We ran GGA-PBEsol on TiAg₂In [Fm3̄m, no. 225] and found that its calculated band-gap energy is 0.0 eV.